Simulation summary

manganese chloride [P-3m1, #164] by r²SCAN+U+rVV10 → electron effective mass m_n* (density of states) 6.5 m0, conduction band effective density of states N_c at 300 K 4.2e+20 cm⁻³, ΔE to next CB (same spin) 0.90 eV, hole effective mass 2.9 m0, m_dh* 5.9 m0, hole effective density of states (Nv) at 300 K 3.6e+20 cm⁻³
sulvanite-type copper tantalum telluride by r²SCAN+rVV10 → number of 5p electrons per tellurium atom in filled states 4.4, mean energy of the filled tellurium 5p states measured from the valence band edge -3.01 eV
SrPdSi3 [I4mm, #107] by r2SCAN meta-GGA → imaginary part of the interband dielectric function at 3 eV 17, imaginary part of the interband dielectric function at 5 eV 7.7
Mg2MnTeO6 [R3, #146] by HSE06 hybrid DFT → theoretical smallest direct band-gap energy E_g,dir 3.01 eV, theoretical E_gap with SO coupling 3.01 eV
La2Rh3PtGa4 [P-4m2, #115] by r2SCAN meta-GGA → elastic constant C11 167 GPa, elastic constant C12 99.7 GPa, elastic constant C13 110 GPa, elastic constant C33 174 GPa, elastic constant C44 39.0 GPa, elastic constant C66 28.6 GPa
Sn3SbTe4 [I4/mmm, #139], 119Sn Mössbauer spectrum by r²SCAN+rVV10 → ⟨δ⟩ relative to CaSnO3 or SnO2 3.43 mm/s
BaEr4Si5O17 [P21/m] by r2SCAN meta-GGA → shortest Si–O bond length 1.61 Å, shortest Er–O bond length 2.18 Å, shortest Ba–O bond length 2.68 Å
Sr3Bi2O [Cmcm] by r²SCAN+rVV10 → wavelength of the reflectance dip 460 nm, reflectance at the dip 21 %